First-principles data

formula	functional	remark	share of the Fermi surface area (open sheets) [%]	share of the Fermi surface area (closed hole pockets) [%]
CaF2-type PtAl2	r2SCAN	not checked against measurements	86	13